We ran a mean-field microkinetic model on optB88-vdW//rev-vdW-DF2 (worse than guessing on published processes) on thermal ALD of Ru on Ru(0001) from Ru(cymene)(chd), then O2, then NH3 (doses: 10 Pa for 2 s then 100 Pa for 10 s then 100 Pa for 10 s, with 5 s purges, chd: 1,3-cyclohexadiene, cymene: p-cymene) (remark: this model missed its lab check; the model has no sink for the precursor's carbon, so any that stays limits growth; self-limited growth, with solid RuO2 favoured) and found that its net Ru growth per cycle (300 °C) is 1.9 atoms/nm².
We ran a mean-field microkinetic model on RPBE//rev-vdW-DF2 (worse than guessing on published processes) on RuSi deposition on (110)-oriented, Ru/Si-terminated CsCl-type RuSi by thermal ALD with RuCl4, SiCl4 and H2 dosed in that order (doses: 10 Pa for 2 s then 100 Pa for 10 s then 100 Pa for 10 s, with 5 s purges) (remark: this model missed its lab check; growth from the precursor alone may be false; no growth of RuSi; that may be false, as this functional puts deposition too far uphill; a gap in growth may be false, as a full layer can jam in the model) and found that its net Ru growth per cycle (300 °C) is 0.093 atoms/nm² and its net Si growth per cycle (300 °C) is 0.00 atoms/nm².